Computed values

1. Ti2CN (#141), one Cl atom captured by the C monovacancy, Cl next to 6 Ti, 5 N and 7 C, with one N shifted from its own site onto an C site: r2SCAN (remark: not checked against measurements; the lowest interstitial has a host atom off its site, which may take a high barrier to reach; in the undisturbed crystal it would dissolve less, bind to vacancies much more strongly and perhaps move faster; the small cell strains the interstitial, raising its energy; the lone vacancy reconstructs, with one N atom moved from its own site to a site of C) vacancy trapping energy of interstitial chlorine neglecting zero-point energy (positive when trapping is favorable) 6.12 eV, ZPE-corrected binding energy of interstitial chlorine to the vacancy (positive for attraction) 6.12 eV
2. dinickel silicide (Ni2Si) (#62), one Cl atom captured by the Ni monovacancy, lowest-energy Ni site, Cl coordinated by 8 Ni, one Si atom moved from its own sublattice to the Ni sublattice: PBEsol on rescaled r2SCAN geometries (remark: not checked against measurements; the small cell strains the interstitial, raising its energy; includes the vacancy's move to another kind of site) vacancy trapping energy of interstitial chlorine neglecting zero-point energy (positive when trapping is favorable) 2.30 eV, trapping energy of interstitial chlorine at the vacancy (positive if trapping is favourable, including r2SCAN zero-point energy) 2.31 eV